amorphous In-Ga-Zn oxide (In:Ga:Zn = 1:3:2), Ga atom (neighbours O at 1.86, 1.88 and 2.01 Å; nearest metal Zn at 2.61 Å; 2.84 Å from the defect) with the most spin in its sphere at an O vacancy holding one H (charge 0; as H on metal; the missing O was bonded to 1 In and 2 Ga; nearest metals Ga at 1.7 Å, In at 2.2 Å, Ga at 2.8 Å, Ga at 2.8 Å and Ga at 3.3 Å) by LAK on r2SCAN geometries (remark: a learned potential made the glass; this form is never the stable one in HSE06) => net s spin on the atom (in its PAW sphere) 0.181 electrons, net p spin on the atom (in its PAW sphere) 0.119 electrons, net d spin on the atom (in its PAW sphere) 0.000 electrons
a-GaZnO (Ga:Zn = 1:1), Zn atom (neighbours O at 2.00, 2.01 and 2.03 Å; H at 1.62 Å; nearest metal Ga at 2.77 Å; 1.59 Å from the defect) at an O vacancy holding one H (charge 0; as H on metal; the missing O was bonded to 1 Ga and 2 Zn; nearest metals Zn at 1.6 Å, Ga at 1.9 Å, Zn at 1.9 Å, Ga at 3.3 Å and Ga at 3.4 Å) by r2SCAN meta-GGA (remark: a learned potential made the glass; this form is never the stable one in HSE06) => net s spin on the atom (in its PAW sphere) -0.004 electrons, net p spin on the atom (in its PAW sphere) 0.013 electrons, net d spin on the atom (in its PAW sphere) 0.030 electrons
amorphous oxide with a metal composition of In:Ga:Zn = 4:1:1, O atom (neighbours Ga at 1.85 Å (which has 4 O), Zn at 2.00 Å (5 O), In at 2.24 Å (5 O); 2.35 Å from the defect) at an O vacancy with one H 4.0 Å away (charge 0; as H on metal; the missing O was bonded to 3 In and 1 Ga; the metals nearest to the vacant site are In at 1.8 Å, In at 1.9 Å, In at 2.5 Å, In at 3.3 Å and In at 3.4 Å) by HSE06 on r2SCAN geometries (remark: a learned potential made the glass; it may ionize in a larger cell; this form is never the stable one in HSE06) => net s spin on the atom (in its PAW sphere) 0.007 electrons, net p spin on the atom (in its PAW sphere) 0.060 electrons
amorphous oxide with a metal composition of In:Ga:Zn = 4:2:3, O atom (neighbours Zn at 2.00 Å (which has 3 O), Zn at 2.10 Å (4 O), In at 2.12 Å (3 O), In at 2.21 Å (6 O); 2.72 Å from the defect) at an O vacancy holding one H (charge 0; as H on metal; the missing O was bonded to 2 In and 2 Zn; nearest metals In at 1.9 Å, Zn at 2.2 Å, In at 2.3 Å, Zn at 2.3 Å and In at 3.3 Å) by HSE06 on r2SCAN geometries (remark: a learned potential made the glass; this form is never the stable one in HSE06) => net s spin on the atom (in its PAW sphere) 0.004 electrons, net p spin on the atom (in its PAW sphere) 0.038 electrons